Task: estimate the G0W0@ωB97X-D3(BJ)//ωB97X-D3(BJ) result for gaseous Si(NMe2)2(NEtMe) (name: bis(dimethylamido)(ethylmethylamido)silicon) (remark: not checked against measurements).
Answer: ionization energy of occupied level 13, counted from the highest, degenerate levels grouped 14.2 eV, ionization energy of occupied level 14, counted from the highest, degenerate levels grouped 14.8 eV, ionization energy of occupied level 15, counted from the highest, degenerate levels grouped 15.2 eV, ionization energy of occupied level 16, counted from the highest, degenerate levels grouped 15.3 eV, ionization energy of occupied level 17, counted from the highest, degenerate levels grouped 15.8 eV and ionization energy of occupied level 18, counted from the highest, degenerate levels grouped 16.2 eV

Task: estimate the r2SCAN result for polar orthorhombic (Pca21) HfO2 with Gd on 6.25% of the cation sites and F on 3.12% of the anion sites (stress-free, one quasi-random Hf30Gd2O62F2 cell, uniform polarization reversal through the tetragonal structure) (remark: the same calculation in r2SCAN+rVV10 missed its lab check; the tetragonal structure is distorted; real films switch at far lower fields).
Answer: E_c,int from the path's maximum slope, forward direction 16.2 MV/cm and E_c (intrinsic, max. path slope, backward) 16.0 MV/cm

Task: estimate the binary-encounter-Bethe (BEB) theory on G0W0 levels//ωB97X-D3(BJ) result for gaseous GaMe2(PH3) (name: dimethyl(phosphine)gallium) (remark: not checked against measurements).
Answer: electron-impact ionisation rate coefficient for Maxwellian electrons at kT = 2 eV 1.4e-15 m³/s, electron-impact ionisation rate coefficient for Maxwellian electrons at kT = 3 eV 6.7e-15 m³/s, electron-impact ionisation rate coefficient for Maxwellian electrons at kT = 5 eV 3.1e-14 m³/s and electron-impact ionisation rate coefficient for Maxwellian electrons at kT = 10 eV 1.3e-13 m³/s

Task: estimate the r2SCAN on r2SCAN+rVV10 geometries result for one Kr atom in vitreous MgAl2O4 (at one cell's bottleneck, centred 0.8 Å from the nearest atom of the undisturbed glass, closest contact Kr to Al 2.43 Å) (remark: not checked against measurements; a learned potential made the glass; bonds of the glass change; a lower path may be missing).
Answer: activation energy for permeation, from the gas phase to the top of the easiest path through the glass 6.15 eV and diffusion barrier (highest point on the lowest-barrier path through the glass, relative to the lowest-energy site) 3.06 eV

Task: estimate the HSE06 result for selenium replacing oxygen in beta-Ga2O3 (on the O site with 4 Ga neighbours at a mean 2.01 Å, net spin 1 μB at charge +5 and 0 μB at charge +4) (remark: it has rearranged away from the named sites; one charge is never the lowest (negative U); an unsure charge correction; such barriers missed their lab check, and real ones can be far lower).
Answer: activation barrier for capture of an electron at charge +5, Marcus model 1.00 eV

Task: estimate the r2SCAN+rVV10 result for a 4-atom Nb cluster on Co(0001) (unreacted with the surface) (remark: this method missed its lab check; the program warned about an electronic state).
Answer: energy of the non-flat (heaped or upright) geometry referenced to the flat-lying geometry 0.81 eV

Task: estimate the r2SCAN+rVV10//rev-vdW-DF2 result for H–N bond cleavage in adsorbed NH, leaving H* and N*, on Ni2Al3(10-11) with Al termination (remark: the same calculation in rev-vdW-DF2 missed its lab check).
Answer: transition-state energy relative to the adsorbed reactant 1.52 eV

Q: What does r2SCAN give for a carbon antisite on the silicon site neighboring gallium replacing silicon in 4H-SiC (P63mc, No. 186) (4H polytype, charge -1, Cs symmetry, local vibrational mode: the 3rd highest of 4, in a phonon gap)?
A: The fraction of the mode's kinetic energy on one C atom 1.69 Å from the defect C (largest among 3 such atoms) is 0.31, the fraction of the mode's kinetic energy on one C atom 1.69 Å from the defect C (2nd largest among 3 such atoms) is 0.22, the proportion of the vibrational mode's kinetic energy localised on the carbon of the defect is 0.11, the mode kinetic energy fraction on the 3rd largest contributor of the 3 C neighbours 1.69 Å from the defect's C is 0.06, the fraction of the mode's kinetic energy on one C atom 1.62 Å from the defect C atom is 0.03 and the kinetic energy fraction of the mode localized on a C atom near the defect is 0.02.

Task: estimate the HSE06 result for zinc replacing aluminum neighboring zinc replacing aluminum in w-AlN (charge +1, spin 3/2, about Cs symmetry, nucleus: Al with 4 N at 1.87 to 1.91 Å, 1.91 Å from the atom with the most spin, mean of 2 alike, the higher in isotropic coupling's size of 2 such) (remark: the isotropic part lacks core polarization).
Answer: smallest-magnitude principal value of the ²⁷Al hyperfine tensor -7.36 MHz, intermediate-magnitude principal value of the ²⁷Al hyperfine tensor -8.43 MHz and aluminum-27 A-tensor principal value with the largest magnitude -8.83 MHz

Q: What does PBEsol ΔSCF on r2SCAN+rVV10 geometries give for a surface O atom (bonded to 2 Ti, and to Ti of the adsorbate; 0.1 Å above the adsorbate-free surface's top heavy atom) beside the adsorbed product of the step Ti(OiPr)4 → Ti(OiPr)3* + OiPr* on bare anatase-phase TiO2 (101) substrate (coverage 0.86 per nm²) (remark: its lab check passed, but had no case like this; the product may have lower forms)?
A: The binding energy E_b of the oxygen 1s level with respect to the vacuum level of the surface without adsorbates (calibrated to one measured line) is 535.99 eV and the O 1s binding energy shift relative to the substrate peak is 0.33 eV.

Q: What does r2SCAN+rVV10 give for the ligand transfer F* + HCl → Cl* + HF, which hands Cl to a top Al atom (originally bonded to 5 F) on α-AlF3(01-12) at its fivefold site (1.92 nm² cell) (remark: not checked against measurements; the ligand ends on another atom)?
A: The E(separated products) − E(most strongly bound state found) is 1.65 eV.

Q: What does HISS give for one Cl atom replacing one O atom in amorphous In-Ga-Zn oxide (In:Ga:Zn atomic ratio 1:1:4) (at an O site originally bonded to Ga at 1.82 Å, Zn at 1.90 Å, Zn at 1.94 Å) (remark: a learned potential made the glass; not checked against measurements; one site in one model)?
A: The Fermi level, counted upwards from the conduction band minimum, at which the ion takes two electrons and parts into a neutral O vacancy and a distant ion (charge +1) is 0.37 eV.

Q: What does r2SCAN give for germanium diffusion by exchange with a vacancy in orthorhombic TiSi2 (Cmcm, No. 63) (on Si's site, paired with a vacancy of Si, axes a < c < b)?
A: The Bader charge on Ge in the most stable configuration is -0.98 e, the Ge magnetic moment in the lowest-energy configuration is 0 μB, the relaxation volume Ω_rel of the lowest-energy state is -1.2 Å3, the closest Ge-Si contact in the lowest-energy structure is 2.39 Å and the closest Ge-Ti contact in the lowest-energy structure is 2.57 Å.

Q: What does one-shot HSE06 on r2SCAN+rVV10 orbitals and geometries give for a free-standing (100) film of 8 cation layers cut from polar orthorhombic (Pmn21) HfO2 (indexed on a 3.4 × 5.1 × 3.8 Å cell, with 2 H2O taken up on each face per 39 Å² cell) (remark: not checked against measurements; sensitive to the arrangement of H; the k-mesh can miss a band edge)?
A: The average ionization potential of the two surfaces is 7.75 eV, the average electron affinity (EA) of the top and bottom surfaces is 2.04 eV and the computed band gap E_g (counting any surface states) is 5.71 eV.

Q: What does r2SCAN give for cubic Rh (Fm-3m, No. 225) (in compression along [110], other stresses relaxed) (remark: past the first instability in r2SCAN)?
A: The change in volume when compressed to 19% strain is 0.1 %, the change in volume when compressed to 20% strain is 0.9 % and the change in volume when compressed to 22% strain is 1.8 %.

Q: What does r2SCAN+rVV10//rev-vdW-DF2 give for CHOH(ads) on CH3C-precovered Ir(111) with a CH3C areal density of 5.8 × 10^14 cm⁻² (1.03 nm² cell) (remark: the same calculation in rev-vdW-DF2 missed its lab check on clean surfaces)?
A: The E_f [CH4(g)/H2O(g)/H2(g) reference] is 1.26 eV and the E_ads − E_ads(clean surface), positive if weaker is 0.29 eV.

Q: What does r2SCAN with HSE06 band edges give for cadmium replacing aluminum in monoclinic YAl3N4 (Cm, No. 8) (an ordered alloy, on the 2a site with 4 N neighbours at a mean 1.96 Å, in the growth that favours it most, with chemical potentials relative to the elements of 0 eV for Cd and -2.23 eV for Al) (remark: the host itself is unstable; the chemical potentials are unsure; not converged with the cell's size; not checked against measurements)?
A: The E_form at the VBM (q = -1) is 3.05 eV and the ΔH_f (E_F = E_VBM + E_g/2) is 1.19 eV.

Q: What does transition-state theory with Eckart tunneling on PW6B95-D3(BJ)//ωB97X-D3(BJ) give for the protolysis of CpRh(C2H4)2 by CH3SH in the gas phase, giving Rh(C2H4)2(CH3S) and cyclopentadiene (remark: the same calculation in ωB97M-V missed its lab check on rates; part of the path wasn't followed, so the barrier may be higher)?
A: The log₁₀ of the rate coefficient in cm³ molecule⁻¹ s⁻¹ at 100 °C in the high-pressure limit is -29.2, the log₁₀ of the rate coefficient in cm³ molecule⁻¹ s⁻¹ at 200 °C in the high-pressure limit is -26.1, the log₁₀ of the rate coefficient in cm³ molecule⁻¹ s⁻¹ at 300 °C in the high-pressure limit is -24.1 and the log₁₀ of the rate coefficient in cm³ molecule⁻¹ s⁻¹ at 400 °C in the high-pressure limit is -22.6.

Task: estimate the HSE06 result for titanium replacing indium neighboring zinc replacing indium in bixbyite In2O3 (charge +1, spin 1/2, on the In site with 6 O at a mean 2.19 Å and the In site with 6 O at a mean 2.19 Å, about C1 symmetry, nucleus: Zn with 4 O at 1.98 to 2.13 Å, part of the defect, 2.68 Å from the atom with the most spin) (remark: a lower, rearranged state exists; the isotropic part lacks core polarization).
Answer: ⁶⁷Zn principal hyperfine coupling constant (smallest in magnitude) -13.9 MHz, intermediate-magnitude principal value of the ⁶⁷Zn hyperfine tensor -16.7 MHz and ⁶⁷Zn A-tensor principal value (largest by magnitude) -17.3 MHz

Q: What does HSE06 on r2SCAN+rVV10 geometries give for cubic zinc-blende AlN with 12.5% of the cations substituted by Sr and 12.5% by Ti (stress-free, one quasi-random Al36Sr6Ti6N48 cell) (remark: this method missed its lab check)?
A: The computed band gap E_g (counting any defect levels) is 2.45 eV.

Task: estimate the r2SCAN+rVV10//rev-vdW-DF2 result for Si-terminated HfSi(210) (lattice constants b < c < a) with adsorbed C2H5 (remark: the same calculation in rev-vdW-DF2 missed its lab check).
Answer: formation energy relative to CH4(g) and H2(g) 1.25 eV

Q: What does r2SCAN give for an oxygen vacancy in theta-Al2O3 (on the O site with 3 Al neighbours at a mean 1.79 Å, net spin 0 μB at charge 0 and 1 μB at charge -1) (remark: one charge would lose its carrier to a band; this method missed its lab check)?
A: The transition level ε(0/-1) measured from the VBM is 5.63 eV and the transition level ε(0/-1) measured down from the CBM is -0.06 eV.

Task: estimate the RPBE on rescaled r2SCAN geometries result for an unsupported Ø 1.32 nm nanowire with [100] axial orientation, made of orthorhombic ZrSi2 (Cmcm, No. 63) (30 atoms per repeat, as Zr10Si20, 300 K, current along the wire) (remark: not checked against measurements; partly reconstructed from the ideal cut).
Answer: ballistic conductance 3.81 G₀, G_ballistic/A 0.214 ×10¹⁵ S/m², ballistic G/A as a fraction of the bulk value 0.628 and σ/σ_bulk (same constant τ) 0.241

Task: estimate the RPBE + harmonic transition-state theory on rescaled r2SCAN geometries and vibrations result for Ar_i diffusion in hexagonal Ti2AlC (P63/mmc, No. 194) (on the way Ar takes a site of Al and pushes that atom out, in the fastest direction, within the (001) plane, under 1 bar of Ar, as if the solution stayed dilute and no compound formed) (remark: not checked against measurements; one hop wasn't confirmed by a DFT saddle, so a barrier may be higher; a lower path may have been missed).
Answer: log10 permeability in atoms/(m·s) at 100 °C -74.0, log10 permeability in atoms/(m·s) at 400 °C -34.2 and log10 permeability in atoms/(m·s) at 800 °C -15.6

Q: What does r2SCAN-D4/SMD//B3LYP-D4 give for the aqueous reaction CH3C(O)OOH + SiH2(OH)2 → CH3COOH + SiH(OH)3 (undissociated molecules at 1 mol/L in pure water, no explicit solvent) (remark: checked against only a few measurements)?
A: The Gibbs free energy of reaction at 25 °C is -440.2 kJ mol⁻¹.

Task: estimate the rev-vdW-DF2 result for the band of the bend of OH bonded to In and Zn (mixed with the Ga-O stretch of O bonded to Ga and Si; the lower in wavenumber of 2 such; one mode per cell) at the reacting site after the step O-H* + O-SiH2(NHtBu)* → (O)2SiH2* + tBuNH2 (earlier: SiH2(NHtBu)2 binds at O-H and loses NHtBu as tBuNH2) on a-InGaZnO4 (6.9 OH/nm²) (1.2 nm² cell) (remark: not checked against measurements; one small patch, and a learned potential made the glass; the product may have lower forms; less sure, as it couples to atoms that were held).
Answer: IR band intensity per simulation cell (electric field along the surface normal) 16 km/mol

Q: What does binary-encounter-Bethe (BEB) theory on G0W0 levels//ωB97X-D3(BJ) give for gaseous Te(iPr)2 (name: diisopropyltellurium) (remark: not checked against measurements)?
A: The energy of the electron-impact ionisation cross-section maximum is 65 eV.

Task: estimate the PBEsol on HSE06 geometries result for an O vacancy with added 2 H (charge +2; 2.4 Å into the β-Ga2O3 from the interface; nearest its centre are Ga at 1.4 Å, H at 1.5 Å and O at 1.7 Å) in a stack of amorphous Al2O3 on the (-201) surface of β-Ga2O3 (remark: atoms' shifts narrowly missed their lab check; one small model of the interface; the glass has partly ordered).
Answer: defect-induced initial-state O 1s core-level shift for one atom 4.1 Å from the defect center 0.60 eV, defect-induced initial-state Ga 2p core-level shift for one atom 4.1 Å from the defect center 0.89 eV, defect-induced initial-state Ga 2p core-level shift for one atom 4.9 Å from the defect center 0.77 eV and defect-induced initial-state Ga 2p core-level shift for one atom 5.0 Å from the defect center 0.76 eV

Task: estimate the r2SCAN with HSE06 band edges result for a gold interstitial in cubic MgZn3Se4 (P-43m, No. 215) (an ordered alloy) (remark: a lower state may be missing; spin-orbit coupling matters here, and is left out; less sure for a partly filled d or f shell; the host's gap may be too narrow).
Answer: transition level ε(+1/-1) measured from the VBM 2.42 eV and transition level ε(+1/-1) measured down from the CBM 0.22 eV

Task: estimate the G₀W₀@r2SCAN + r2SCAN relaxation energies result for platinum replacing niobium in B-Nb2O5 (C2/c, No. 15) (remark: spin-orbit coupling matters here, and is left out; less sure for a partly filled d or f shell; a lower state may be missing; a charge may not be stable; the host's gap is unsure; not converged with the cell's size; not checked against measurements).
Answer: transition level ε(-1/-2) measured from the VBM 3.77 eV

Task: estimate the DLPNO-CCSD(T)/CBS//B3LYP-D4 plus ωB97M-V/SMD solvation result for the aqueous cleavage of the Si-O bond of SiF3-OSiH3 (a cluster model of SiO2) by H3PO4 (1 further explicit water, etchant at 1 mol/L, associative path) (remark: this method missed its lab check; the change with temperature is unreliable).
Answer: log10 of the Eyring rate constant per bond (s⁻¹) at 80 °C and 1 M etchant 0.8 and log10 of the Eyring rate constant per bond (s⁻¹) at 160 °C and 1 M etchant 1.1

Task: estimate the r2SCAN result for the O atom (of those within 4 Å) whose 1s level changes most at an O vacancy (charge 0) in amorphous 2:1:2 indium-gallium-zinc oxide (remark: such values missed their lab check; a learned potential made the glass; some sites may ionize in a larger cell; some sites include a lasting rearrangement of the glass).
Answer: mean absolute nuclear quadrupole coupling constant C_Q of oxygen-17 across 27 sites 3.54 MHz, ¹⁷O NMR quadrupolar coupling magnitude abs(C_Q), lowest of 27 sites 0.67 MHz, largest absolute ¹⁷O NQCC (C_Q) of 27 oxygen sites 5.44 MHz, ¹⁷O NQCC (C_Q) magnitude scatter (1σ, N = 27 sites) 1.29 MHz and mean magnitude of the nuclear quadrupole coupling constant C_Q of ¹⁷O over the 5 sites bonded to 2 In, 1 Ga and 1 Zn 2.38 MHz